{"compound": "β-Si3N4(0001) functionalized with NH2 at 6.0/nm² and NH at 6.0/nm²", "system": "band of the bend of NH bonded to two Si (mixed with the antisymmetric Si-N stretch of NH bonded to two Si; the 2nd highest in wavenumber of 3 such; one mode per cell) at the reacting site after the step N-H* + HfBr4 → N-HfBr3* + HBr, in-plane cell area of 1.5 nm²", "method": "PBEsol", "remark": "not checked against measurements; the product may have lower forms", "IR intensity per cell with the field normal to the surface [km/mol]": 14}